DFT results

Formula  Symmetry  Case  Functional  Result
trigonal Lu3O  P-3m1  -  r2SCAN meta-GGA  density ρ 9.43 g/cm^3; E_hull (compound itself excluded from the hull) 66 meV/atom; cohesion energy 5.50 eV per atom; total DOS at the Fermi energy 0.37 per eV per atom
CdIn2GeN4  I-4  -  the study of doping limits (r2SCAN, against HSE06's band edges)  p-type pinning level E_pin − E_VBM 2.18 eV; n-type doping limit below the CBM -1.67 eV
tetragonal TiFe40Zn7  P-42m  -  r2SCAN meta-GGA  density ρ 7.87 g/cm^3; E_hull (compound itself excluded from the hull) 30 meV/atom; cohesion energy 4.19 eV per atom; total DOS at the Fermi energy 0.48 per eV per atom
triclinic MoCd8As15  P1  -  r2SCAN+rVV10  density ρ 5.95 g/cm^3; E_hull (compound itself excluded from the hull) 178 meV/atom; cohesion energy 2.58 eV per atom
CaLu2HfSe6  Cmcm  -  r2SCAN meta-GGA  net magnetic moment μ 0.00 Bohr magnetons per atom
orthorhombic Mg17OsS18  Pmmm  -  r2SCAN+rVV10  V/N 17.2 Å³/atom
cubic Ti2OsIr2Ge2  F-43m  -  r2SCAN meta-GGA  B0 224 GPa
orthorhombic Pr2PdSn6  Cmmm  (041) facet  r2SCAN meta-GGA  surface energy σ 0.81 J m-2